{"formula": "Zn6S2Se3Te", "sg": "Cm", "case": "under uniaxial strain of -2.4% in the [010] direction", "xc": "PBEsol", "longest S bond length in the first coordination shell [Å]": 2.345, "mean strain normal to the load axis [%]": 0.707}
{"formula": "Mg2Sn2STe3", "sg": "Pmmm", "case": "+3% (001) biaxial strain", "xc": "PBEsol", "longest S bond length in the first coordination shell [Å]": 3.131, "ε_⊥ (normal to the (001) plane) [%]": -2.010}
{"formula": "TaMo2ReS8", "sg": "Pmm2", "xc": "PBE+D3(BJ)", "longest S bond length in the first coordination shell [Å]": 2.446}
{"formula": "ZrTiSn2S8", "sg": "P2/m", "case": "+0.8% (001) biaxial strain", "xc": "PBE+D3(BJ)", "longest S bond length in the first coordination shell [Å]": 2.632, "ε_⊥ (normal to the (001) plane) [%]": -0.656}
{"formula": "Cs2MnS2", "sg": "Ibam", "case": "under uniaxial strain of -1% in the [001] direction", "xc": "PBE", "longest S bond length in the first coordination shell [Å]": 2.449, "mean strain normal to the load axis [%]": 0.312}
{"formula": "WReS2Se2", "sg": "Pm", "case": "+4.5% (001) biaxial strain", "xc": "PBE+D3(BJ)", "longest S bond length in the first coordination shell [Å]": 2.447, "ε_⊥ (normal to the (001) plane) [%]": -2.476}
{"formula": "FeTaS4", "sg": "Cmmm", "case": "-0.5% biaxial strain in the (001) plane", "xc": "PBE", "longest S bond length in the first coordination shell [Å]": 2.472, "ε_⊥ (normal to the (001) plane) [%]": 0.307}
{"formula": "Sn4S3Se5", "sg": "Cm", "case": "-1.5% (010) biaxial strain", "xc": "rev-vdW-DF2", "longest S bond length in the first coordination shell [Å]": 2.643, "ε_⊥ (normal to the (010) plane) [%]": 0.702}
{"formula": "LiCo2S2O2", "sg": "Cm", "case": "+0.8% (001) biaxial strain", "xc": "PBEsol", "longest S bond length in the first coordination shell [Å]": 2.408, "ε_⊥ (normal to the (001) plane) [%]": -0.860}
{"formula": "ZrWS2", "sg": "Pmm2", "case": "under uniaxial strain of -3% in the [010] direction", "xc": "PBE", "longest S bond length in the first coordination shell [Å]": 2.572, "mean strain normal to the load axis [%]": 1.096}
{"formula": "Mg3HgSTe3", "sg": "Pmm2", "case": "under uniaxial strain of -1% in the [100] direction", "xc": "PBEsol", "longest S bond length in the first coordination shell [Å]": 2.627, "mean strain normal to the load axis [%]": 0.343}
{"formula": "Zn4S3Te", "sg": "Cm", "case": "pressurized to 2 GPa", "xc": "PBE", "longest S bond length in the first coordination shell [Å]": 2.409, "relative volume change [%]": -3.075}
{"formula": "AgInSeS", "sg": "I2_12_12_1", "case": "-1% (010) biaxial strain", "xc": "PBE", "longest S bond length in the first coordination shell [Å]": 2.556, "ε_⊥ (normal to the (010) plane) [%]": 1.363}
{"formula": "MoCrO5S", "sg": "Pm", "case": "-1% biaxial strain in the (001) plane", "xc": "PBE+D3(BJ)", "longest S bond length in the first coordination shell [Å]": 1.998, "ε_⊥ (normal to the (001) plane) [%]": 0.772}
{"formula": "In6Te2Se3S", "sg": "Cm", "case": "-4.5% (010) biaxial strain", "xc": "PBE+D3(BJ)", "longest S bond length in the first coordination shell [Å]": 2.580, "ε_⊥ (normal to the (010) plane) [%]": 3.150}
{"formula": "FeSeS", "sg": "Pmn2_1", "case": "+1.2% (100) biaxial strain", "xc": "PBEsol", "longest S bond length in the first coordination shell [Å]": 2.445, "ε_⊥ (normal to the (100) plane) [%]": -0.668}